DFT results

Within r2SCAN, Sc4Cu3Al [P4/mmm] is found to have a free-carrier plasma frequency of 4.02 eV, a root mean square (RMS) electron velocity on the Fermi surface of 4.36 ×10⁵ m/s, a ρ_0λ product of 13.9 ×10⁻¹⁶ Ω m², an ω_p,min of 3.59 eV, a max. plasma freq. of 4.22 eV and a ρλ product along the best axis of 13.0 ×10⁻¹⁶ Ω m². Within r2SCAN, Rb3La3NpO8 [R-3m] is found to have a conduction-band effective mass of 3.90 m_0. EuMo2Ge2N [P4/mmm] was studied in r2SCAN, where its Fermi-level DOS projected onto Eu 5d orbitals (per eV per Eu atom) equals 0.31, its Fermi-level DOS projected onto Eu 4f orbitals (per eV per Eu atom) equals 0.69, its Fermi-level DOS projected onto Mo 4d orbitals (per eV per Mo atom) equals 1.04, its Fermi-level DOS projected onto Ge 4s orbitals (per eV per Ge atom) equals 0.016, its Fermi-level DOS projected onto Ge 4p orbitals (per eV per Ge atom) equals 0.25 and its Fermi-level DOS projected onto N 2p orbitals (per eV per N atom) equals 0.15. Within r²SCAN+rVV10, Ba12Rh5Ag [#12] is found to have a D(E_F) of 0.72 per eV per atom. Within r²SCAN+rVV10, RbThSe2F [P21/m] is found to have a B_0 of 26 GPa. Within HSE06, Cu2AuBr4 [#111] is found to have a computed band gap E_g of 0.00 eV. LaIrO3 [#62] was studied in r2SCAN, where its linear pressure coefficient of E_g equals 10.4 meV/GPa, its computed derivative of the band gap with respect to ln V equals -2.08 eV, its computed direct-gap volume deformation potential a_V equals -2.08 eV and its bulk modulus equals 200 GPa. Sc2Ni2Rh4P [I4/mmm] was studied in r2SCAN, where its R(450 nm) equals 50 %, its R(550 nm) equals 59 %, its R(633 nm) equals 61 % and its R(650 nm) equals 61 %.